Simulation summary

[PBE+D3] orthorhombic SnO2 [No. 61]: theoretical electronic band gap = 1.1 eV; vs lab value: SnO2 (phase not stated): band gap = 3.6 eV (macroscopic bulk)
[r2SCAN+rVV10] monoclinic AlCl3 [No. 12]: theoretical electronic band gap = 5.8 eV
[DFT-PBE] Nb2CSn MAX phase [P63/mmc], neutral Nb vacancy, 32-atom cell: near-Fermi-level density of states (DOS, window half-width ≈ 0.4 eV) = 0.511 states/eV per atom
[DFT-PBEsol] L11 PtCo [R-3m], (11-20) surface, 4.1 Å film: net spin moment = 1.2 μ_B/atom
[RPBE] orthorhombic SnSiO4 [No. 31], (100) surface plane, 4.5 Å film: work function = 6.6 eV
[HSE06+D3(BJ)] trigonal Cd3HgSe2Te2 [No. 156]: theoretical maximum gap around the Fermi energy = 0.646 eV, theoretical energy gap between occupied and unoccupied states = 0.646 eV
[MACE-MPA-0 (machine-learned potential)] hexagonal Nb2MoCN2 [No. 187]: elastic tensor component C44 = 68.52 GPa, Poisson's ratio from the Hill-averaged bulk and shear moduli = 0.353, longitudinal sound velocity v_l (polycrystalline) = 7.540 km s⁻¹, transverse elastic wave velocity in the polycrystal = 3.593 km s⁻¹, Debye temperature from elastic constants = 543.2 K
[DFT-r2SCAN] rhombohedral PtTe [No. 166]: near-Fermi-level density of states (DOS, window half-width ≈ 0.2 eV) = 0.458 states/eV per atom, average v_F = 8.557 10⁵ m/s
[PET-OMat-S (machine-learned potential)] tetragonal RuNiSi4 [No. 123], (101) surface plane, 9.6 Å film: specific surface energy = 1.1 J/m2
[DFT-r2SCAN] Fe, slab model of the (0001) surface, about 10 Å thick, with Ni for the outermost Fe: net spin moment = 1.9 μ_B/atom
[DFT (LDA)] orthorhombic BN [No. 42], two-dimensional (2D) nanosheet, 2 layers: effective mass of electrons = 0.43 m₀
[rev-vdW-DF2] monoclinic HfVSe4 [No. 12]: ΔE_f = -1.0 eV/atom